Calculated properties

When SrNiSi (P213) is calculated with r2SCAN, the ΔH_f is -0.55 eV per atom.